monoclinic CdSb₄ in P2₁/c
functional: SCAN
DOS near E_F (about ±0.2 eV): 0.079 states/eV per atom